Relaxed structures from a DFT study of O on As's site at the Ga core of the perfect 60° dislocation in GaAs (F-43m)

They can include metastable forms and reference structures, such as a clean host or a free molecule. Learned potentials proposed many of the starting structures, and made any amorphous part.

The defect in the perfect supercell (As287Ga288O, charge -1), relaxed in r2SCAN:
576
Lattice="20.8284 -19.6372 0 20.8284 19.6372 0 0 0 16.0337" pbc="T T T"
Ga 25.452 -13.095 0
As 25.451 -10.645 0.005
Ga 20.823 -9.825 0.001
Ga 27.766 -9.825 0.006
As 20.823 -7.369 0.005
As 27.733 -7.382 0.026
Ga 23.14 -6.55 0.008
Ga 30.031 -6.559 0.003
Ga 16.197 -6.546 0.001
As 16.198 -4.09 0.002
As 23.146 -4.095 0.009
Ga 32.392 -3.643 0.003
Ga 11.57 -3.269 -0.001
Ga 18.513 -3.271 0.005
Ga 25.467 -3.282 0.012
As 11.57 -0.812 -0.001
As 18.513 -0.815 0.004
As 25.46 -0.826 0.009
Ga 13.884 0.011 0.002
Ga 20.83 0 0.006
Ga 27.779 -0.016 0.008
As 27.776 2.441 0.003
As 13.884 2.467 0.002
As 20.828 2.455 0.003
Ga 9.258 3.293 -0.001
Ga 16.196 3.293 0.002
Ga 23.144 3.27 0.003
As 9.261 5.749 0.002
Ga 11.573 6.586 0
As 11.57 9.044 0.006
As 29.994 -4.113 0.093
As 19.615 15.548 1.946
Ga 19.662 -16.374 1.995
As 19.666 -13.918 1.999
As 26.613 -13.908 2.005
Ga 15.037 -13.108 1.995
Ga 21.98 -13.097 2.002
As 15.039 -10.649 1.999
As 21.98 -10.643 2.006
As 28.928 -10.631 2.013
Ga 17.352 -9.825 2.002
Ga 24.296 -9.824 2.01
Ga 31.24 -9.79 2.016
As 10.413 -7.369 1.999
As 17.353 -7.368 2.005
As 24.284 -7.37 2.02
As 31.243 -7.344 2.013
Ga 26.597 -6.554 2.03
Ga 12.727 -6.547 2.001
Ga 19.668 -6.548 2.009
As 5.784 -4.094 1.993
As 12.728 -4.09 2.003
As 19.67 -4.092 2.01
As 26.576 -4.101 2.043
Ga 8.097 -3.271 1.998
Ga 15.042 -3.269 2.006
Ga 21.987 -3.276 2.014
Ga 35.83 -3.294 1.964
As 1.145 -0.823 1.988
As 8.099 -0.815 1.999
As 15.041 -0.813 2.006
As 21.986 -0.821 2.012
As 28.924 -0.829 2.02
As 35.857 -0.837 1.984
Ga 31.275 -0.11 1.952
Ga 3.462 -0.004 1.994
Ga 10.413 0.01 2.002
Ga 17.356 0.008 2.008
Ga 24.304 -0.007 2.013
Ga 38.167 -0.014 1.988
As 24.302 2.449 2.008
As 31.255 2.375 1.982
As 38.177 2.442 1.993
As 3.467 2.451 1.998
As 10.414 2.466 2.003
As 17.355 2.463 2.004
Ga 33.552 3.238 1.984
Ga 5.782 3.275 2.002
Ga 12.727 3.294 2.004
Ga 19.671 3.276 2.006
Ga 26.618 3.263 2.005
As 19.67 5.73 2
As 26.616 5.719 2.002
As 33.554 5.701 1.993
As 12.726 5.75 2.003
Ga 21.985 6.545 2.001
Ga 28.933 6.528 1.998
Ga 8.1 6.555 2.009
Ga 15.032 6.596 1.987
As 21.985 8.999 1.995
As 28.931 8.987 1.997
As 15.016 9.06 1.964
Ga 17.343 9.836 1.987
Ga 24.299 9.815 1.997
Ga 31.242 9.811 1.998
As 17.338 12.288 1.975
As 24.297 12.27 1.991
Ga 19.651 13.094 1.983
Ga 26.611 13.086 1.995
Ga 21.943 16.359 1.971
Ga 33.592 -6.56 2.051
As 33.532 -4.114 2.113
Ga 28.878 -3.275 2.072
As 20.824 -17.187 3.999
Ga 23.138 -16.367 4.003
As 16.197 -13.918 4.002
As 23.14 -13.912 4.007
Ga 18.51 -13.097 4.004
Ga 25.455 -13.091 4.01
As 11.571 -10.649 4.001
As 18.51 -10.641 4.007
As 25.455 -10.637 4.015
Ga 13.884 -9.825 4.003
Ga 20.825 -9.822 4.011
Ga 27.771 -9.817 4.018
As 13.883 -7.368 4.006
As 20.82 -7.366 4.017
As 27.769 -7.364 4.027
Ga 30.09 -6.551 4.021
Ga 9.255 -6.548 4.002
Ga 16.197 -6.546 4.01
Ga 23.135 -6.55 4.024
As 9.255 -4.092 4.002
As 16.2 -4.089 4.012
As 23.126 -4.095 4.03
As 37.019 -4.1 3.962
Ga 4.614 -3.277 3.99
Ga 11.569 -3.269 4.006
Ga 18.517 -3.27 4.017
Ga 25.436 -3.277 4.042
As 4.624 -0.821 3.998
As 11.569 -0.813 4.007
As 18.513 -0.814 4.014
As 25.458 -0.822 4.022
As 32.396 -0.829 4.016
As 39.336 -0.827 3.989
Ga 6.938 0.001 4.003
Ga 13.883 0.011 4.009
Ga 20.831 -0.001 4.016
Ga 27.776 -0.004 4.022
Ga 34.711 -0.016 3.992
As 27.773 2.448 4.013
As 34.711 2.441 3.996
As 6.94 2.456 4.006
As 13.882 2.466 4.009
As 20.829 2.454 4.011
Ga 30.1 3.23 3.988
Ga 9.255 3.279 4.009
Ga 16.195 3.293 4.003
Ga 23.146 3.269 4.013
Ga 37.023 3.263 3.998
As 9.256 5.732 4.013
As 16.19 5.75 3.994
As 23.143 5.724 4.006
As 30.093 5.695 3.996
Ga 25.459 6.539 4.006
Ga 32.401 6.529 3.997
Ga 11.57 6.558 4.013
Ga 18.51 6.554 4.001
As 11.569 9.008 4.015
As 18.507 9.007 3.99
As 25.458 8.994 4.001
Ga 13.891 9.812 4.012
Ga 20.822 9.82 3.995
Ga 27.773 9.807 4.002
As 13.891 12.254 4.05
As 20.822 12.275 3.986
As 27.771 12.265 4
Ga 16.198 13.083 3.996
Ga 23.135 13.089 3.993
As 23.124 15.544 3.977
Ga 18.501 16.354 3.979
Ga 20.819 19.631 3.995
As 30.07 -4.096 4.054
Ga 32.383 -3.276 4.073
Ga 19.669 -16.368 6.004
As 19.67 -13.912 6.008
As 26.614 -13.907 6.014
Ga 15.042 -13.096 6.006
Ga 21.984 -13.092 6.011
As 15.041 -10.64 6.009
As 21.984 -10.637 6.015
As 28.93 -10.632 6.022
Ga 17.355 -9.82 6.012
Ga 24.3 -9.818 6.02
As 10.412 -7.369 6.006
As 17.354 -7.364 6.016
As 24.3 -7.364 6.026
As 31.241 -7.362 6.032
Ga 33.56 -6.557 6.043
Ga 12.726 -6.546 6.009
Ga 19.668 -6.544 6.021
Ga 26.619 -6.548 6.034
As 5.778 -4.095 5.997
As 12.726 -4.09 6.011
As 19.671 -4.088 6.027
As 26.611 -4.093 6.04
As 33.562 -4.103 6.042
Ga 8.093 -3.273 6.004
Ga 15.04 -3.267 6.015
Ga 21.989 -3.273 6.038
Ga 35.873 -3.283 5.974
As 1.156 -0.821 5.998
As 8.097 -0.818 6.008
As 15.039 -0.811 6.015
As 21.988 -0.818 6.024
As 28.93 -0.825 6.029
As 35.873 -0.827 5.994
Ga 3.469 -0.001 6.004
Ga 10.411 0.005 6.012
Ga 17.354 0.012 6.016
Ga 24.306 -0.004 6.027
Ga 31.243 -0.005 6.017
Ga 38.184 -0.008 5.995
As 31.245 2.447 6.013
As 38.184 2.449 6.001
As 3.47 2.454 6.007
As 10.412 2.459 6.014
As 17.35 2.469 6.013
As 24.303 2.451 6.02
Ga 5.784 3.276 6.011
Ga 12.726 3.284 6.016
Ga 19.669 3.277 6.013
Ga 26.62 3.266 6.02
Ga 33.559 3.263 6.002
As 12.726 5.736 6.018
As 19.668 5.73 6.007
As 26.617 5.72 6.012
As 33.557 5.72 6.005
Ga 15.045 6.547 6.015
Ga 21.983 6.546 6.009
Ga 28.937 6.521 6.005
Ga 8.1 6.552 6.018
As 15.047 8.993 6.013
As 21.983 9.001 6.001
As 28.932 8.982 6.005
Ga 10.42 9.823 6.026
Ga 17.358 9.815 6.002
Ga 24.297 9.815 6.004
Ga 31.242 9.811 6.005
As 17.363 12.268 5.996
As 24.297 12.271 5.999
Ga 19.673 13.086 5.997
Ga 26.611 13.086 6.003
As 19.677 15.541 5.979
Ga 21.985 16.36 5.991
Ga 28.926 -3.281 6.056
As 20.83 -17.184 8.008
Ga 23.143 -16.363 8.012
As 16.201 -13.912 8.01
As 23.144 -13.908 8.016
Ga 18.515 -13.092 8.013
Ga 25.459 -13.087 8.02
As 11.57 -10.641 8.011
As 18.515 -10.636 8.016
As 25.46 -10.633 8.023
Ga 13.884 -9.821 8.013
Ga 20.83 -9.817 8.021
Ga 27.777 -9.812 8.029
As 13.882 -7.365 8.015
As 20.831 -7.361 8.024
As 27.782 -7.359 8.037
Ga 9.254 -6.549 8.011
Ga 16.196 -6.544 8.019
Ga 23.149 -6.544 8.031
As 9.252 -4.092 8.011
As 16.195 -4.087 8.021
As 23.162 -4.089 8.041
As 37.053 -4.103 7.958
Ga 4.628 -3.276 8.005
Ga 11.566 -3.27 8.015
Ga 18.51 -3.267 8.026
Ga 32.412 -3.282 8.032
As 4.627 -0.819 8.009
As 11.568 -0.814 8.017
As 18.511 -0.81 8.022
As 25.466 -0.822 8.035
As 32.409 -0.829 8.016
As 39.348 -0.823 7.997
Ga 0.001 -0.002 8.003
Ga 6.94 0.003 8.013
Ga 13.882 0.01 8.021
Ga 20.829 0.004 8.026
Ga 27.784 -0.012 8.037
Ga 34.722 -0.008 8.002
As 27.777 2.445 8.027
As 34.717 2.449 8.005
As 6.942 2.458 8.016
As 13.882 2.465 8.023
As 20.827 2.458 8.021
Ga 9.256 3.282 8.019
Ga 16.197 3.287 8.024
Ga 23.144 3.272 8.021
Ga 30.095 3.251 8.027
Ga 37.029 3.269 8.006
As 9.258 5.735 8.022
As 16.194 5.74 8.028
As 23.142 5.727 8.015
As 30.09 5.71 8.018
Ga 18.513 6.547 8.014
Ga 25.458 6.542 8.016
Ga 32.4 6.54 8.009
Ga 11.572 6.562 8.024
As 11.575 9.012 8.032
As 18.516 8.998 8.008
As 25.456 8.997 8.01
Ga 13.898 9.82 8.02
Ga 20.827 9.816 8.008
Ga 27.773 9.806 8.01
As 13.893 12.265 8.034
As 20.829 12.271 8.005
As 27.77 12.265 8.008
Ga 16.205 13.075 8.002
Ga 23.141 13.087 8.005
As 23.144 15.543 7.998
Ga 18.527 16.358 7.984
Ga 30.106 -6.551 8.053
As 30.099 -4.095 8.054
Ga 25.49 -3.277 8.061
Ga 19.673 -16.365 10.012
As 19.674 -13.909 10.017
As 26.617 -13.903 10.024
Ga 15.043 -13.096 10.014
Ga 21.988 -13.088 10.021
As 15.042 -10.64 10.017
As 21.991 -10.633 10.024
As 28.936 -10.624 10.031
Ga 17.355 -9.819 10.02
Ga 24.309 -9.812 10.03
Ga 31.251 -9.79 10.041
As 10.412 -7.368 10.017
As 17.355 -7.363 10.022
As 24.311 -7.357 10.034
Ga 12.725 -6.546 10.019
Ga 19.669 -6.544 10.026
Ga 26.633 -6.539 10.045
As 5.783 -4.094 10.013
As 12.724 -4.09 10.02
As 19.671 -4.088 10.028
As 33.615 -4.135 9.972
Ga 8.096 -3.271 10.017
Ga 15.038 -3.268 10.024
Ga 21.99 -3.273 10.035
Ga 35.906 -3.287 9.955
As 1.157 -0.82 10.009
As 8.099 -0.815 10.018
As 15.04 -0.812 10.025
As 21.988 -0.817 10.03
As 28.948 -0.828 10.044
As 35.88 -0.826 9.998
Ga 3.47 0.001 10.014
Ga 10.412 0.01 10.022
Ga 17.354 0.009 10.027
Ga 24.306 -0.003 10.035
Ga 31.272 -0.048 10.043
Ga 38.187 -0.005 9.999
As 31.257 2.419 10.031
As 3.472 2.456 10.017
As 10.414 2.466 10.025
As 17.353 2.464 10.028
As 24.301 2.452 10.027
As 38.189 2.452 10.008
Ga 5.786 3.28 10.021
Ga 12.727 3.294 10.028
Ga 19.67 3.279 10.025
Ga 26.619 3.265 10.029
Ga 33.559 3.268 10.008
As 12.726 5.75 10.033
As 19.669 5.732 10.022
As 26.616 5.721 10.021
As 33.557 5.723 10.013
Ga 21.984 6.546 10.02
Ga 28.933 6.53 10.023
Ga 8.104 6.561 10.027
Ga 15.037 6.582 10.033
As 15.032 9.035 10.044
As 21.984 9 10.016
As 28.93 8.988 10.018
Ga 17.352 9.821 10.007
Ga 24.298 9.816 10.015
Ga 31.242 9.812 10.017
As 17.356 12.268 10.01
As 24.298 12.271 10.013
Ga 19.663 13.085 10.008
Ga 26.612 13.086 10.014
As 19.68 15.54 9.992
Ga 21.988 16.36 10.003
As 31.273 -7.343 10.052
Ga 33.636 -6.598 10.1
As 26.678 -4.086 10.066
Ga 29.027 -3.281 10.107
As 37.064 -4.133 11.931
As 20.827 -17.185 12.017
Ga 23.142 -16.362 12.022
As 16.202 -13.913 12.018
As 23.146 -13.906 12.025
Ga 18.514 -13.093 12.021
Ga 25.462 -13.081 12.029
As 11.57 -10.646 12.021
As 18.514 -10.638 12.024
As 25.469 -10.626 12.033
Ga 13.883 -9.824 12.022
Ga 20.828 -9.818 12.027
Ga 27.788 -9.798 12.039
As 13.883 -7.367 12.023
As 20.827 -7.363 12.029
As 27.797 -7.345 12.044
Ga 9.255 -6.548 12.021
Ga 16.197 -6.546 12.026
Ga 23.144 -6.546 12.034
As 9.255 -4.091 12.021
As 16.197 -4.089 12.028
As 23.151 -4.091 12.036
Ga 4.622 -3.274 12.018
Ga 11.568 -3.268 12.025
Ga 18.513 -3.27 12.032
Ga 25.474 -3.281 12.045
As 32.453 -0.873 12.05
As 4.628 -0.817 12.018
As 11.57 -0.812 12.026
As 18.512 -0.814 12.031
As 25.465 -0.824 12.038
As 39.341 -0.827 12.003
Ga 6.942 0.007 12.023
Ga 13.883 0.012 12.029
Ga 20.829 0.001 12.033
Ga 27.785 -0.012 12.045
Ga 34.726 0.019 11.999
As 27.776 2.443 12.032
As 6.946 2.464 12.025
As 13.883 2.467 12.03
As 20.828 2.456 12.03
As 34.719 2.465 12.009
Ga 30.099 3.238 12.035
Ga 9.259 3.294 12.029
Ga 16.196 3.293 12.031
Ga 23.144 3.272 12.03
Ga 37.032 3.27 12.013
As 16.193 5.748 12.033
As 23.142 5.726 12.025
As 30.091 5.701 12.026
As 9.265 5.751 12.031
Ga 25.458 6.541 12.025
Ga 32.4 6.533 12.021
Ga 11.575 6.596 12.037
Ga 18.51 6.559 12.026
As 18.506 9.011 12.022
As 25.457 8.996 12.02
As 11.597 9.052 12.04
Ga 20.82 9.82 12.018
Ga 27.772 9.81 12.021
Ga 13.887 9.982 12.03
As 20.822 12.274 12.016
As 27.771 12.267 12.019
Ga 16.107 13.041 11.985
Ga 23.135 13.089 12.017
As 23.136 15.545 12.015
Ga 18.522 16.357 11.993
Ga 20.824 19.635 12.013
Ga 30.123 -6.526 12.074
As 30.261 -4.076 12.116
Ga 32.694 -3.336 12.068
As 13.775 12.416 12.235
O 33.965 -4.039 13.342
Ga 35.708 -3.34 13.784
Ga 19.654 -16.385 14.021
As 19.663 -13.925 14.024
As 26.631 -13.887 14.031
Ga 15.039 -13.103 14.024
Ga 21.978 -13.099 14.028
As 15.04 -10.646 14.026
As 21.982 -10.643 14.031
As 28.975 -10.576 14.039
Ga 17.354 -9.823 14.028
Ga 24.298 -9.821 14.034
Ga 31.304 -9.692 14.038
As 10.413 -7.369 14.025
As 17.354 -7.367 14.03
As 24.297 -7.366 14.037
Ga 26.616 -6.551 14.042
Ga 12.726 -6.547 14.027
Ga 19.669 -6.547 14.034
As 5.783 -4.093 14.022
As 12.726 -4.09 14.028
As 19.671 -4.091 14.035
As 26.637 -4.097 14.043
Ga 8.097 -3.27 14.025
Ga 15.041 -3.268 14.032
Ga 21.989 -3.276 14.038
As 35.827 -0.876 13.986
As 1.154 -0.819 14.017
As 8.099 -0.814 14.026
As 15.041 -0.812 14.032
As 21.987 -0.82 14.037
As 28.942 -0.837 14.043
Ga 3.469 0.003 14.022
Ga 10.413 0.011 14.03
Ga 17.355 0.009 14.034
Ga 24.304 -0.006 14.038
Ga 38.153 -0.048 14.004
As 24.302 2.45 14.034
As 31.257 2.395 14.035
As 38.167 2.419 14.014
As 3.476 2.461 14.025
As 10.415 2.467 14.031
As 17.354 2.465 14.033
Ga 5.792 3.291 14.028
Ga 12.727 3.296 14.033
Ga 19.67 3.279 14.033
Ga 26.618 3.263 14.035
Ga 33.556 3.25 14.025
As 19.669 5.732 14.028
As 26.616 5.719 14.028
As 33.556 5.709 14.024
As 12.728 5.752 14.034
Ga 21.984 6.547 14.028
Ga 28.933 6.528 14.028
Ga 8.121 6.596 14.033
Ga 15.035 6.594 14.032
As 15.024 9.05 14.015
As 21.983 9.001 14.023
As 28.93 8.987 14.024
Ga 17.343 9.845 14.026
Ga 24.297 9.816 14.023
Ga 31.242 9.811 14.025
As 17.328 12.293 14.006
As 24.297 12.271 14.02
Ga 19.642 13.086 14.014
Ga 26.611 13.088 14.023
As 19.653 15.543 14.01
Ga 21.968 16.362 14.019
As 31.34 -7.203 14.071
Ga 28.968 -3.293 14.066
Ga 31.281 -0.079 14.06
Ga 33.271 -5.524 14.534
As 36.878 -4.079 15.908
As 20.819 -17.193 16.024
Ga 23.134 -16.371 16.027
As 16.19 -13.937 16.025
As 23.137 -13.917 16.031
Ga 18.503 -13.107 16.028
As 11.571 -10.648 16.028
As 18.508 -10.648 16.032
Ga 13.883 -9.825 16.03
As 13.883 -7.368 16.031
Ga 9.256 -6.548 16.028
As 9.256 -4.091 16.029
Ga 4.621 -3.274 16.025
As 32.419 -1.067 15.999
As 4.627 -0.818 16.026
As 39.32 -0.829 16.013
Ga 34.669 -0.081 16.005
Ga 6.941 0.007 16.029
Ga 41.639 -0.012 16.017
As 34.699 2.394 16.017
As 6.944 2.463 16.032
Ga 30.099 3.238 16.03
Ga 37.009 3.237 16.02
As 16.194 5.749 16.029
As 23.143 5.725 16.032
As 30.091 5.7 16.029
Ga 25.458 6.54 16.032
Ga 32.4 6.532 16.027
Ga 18.511 6.558 16.031
As 18.508 9.01 16.023
As 25.457 8.995 16.027
Ga 20.822 9.821 16.026
Ga 27.772 9.809 16.028
Ga 13.853 9.945 15.983
As 20.818 12.275 16.017
As 27.771 12.267 16.026
As 13.809 12.433 15.967
Ga 16.149 13.108 16.013
Ga 23.132 13.088 16.021
As 23.134 15.544 16.018
Ga 18.407 16.356 15.967
